Simulation summary

* H_fcc/Ru(0001) at θ_H = 1, surface Ru atom (bonded to 4 H and 9 Ru; 0.1 Å above the adsorbate-free surface's top heavy atom) beside intact adsorbed O2, coverage 0.99 per nm²: RPBE ΔSCF on r2SCAN+rVV10 geometries (remark: at best metastable, as a reacted form is lower; a bond of the surface opens) Ru 3d5/2 core-level binding energy relative to E_F (calibrated against one experimental peak) 279.97 eV, Ru 3d5/2 core-level shift with respect to the substrate line -0.03 eV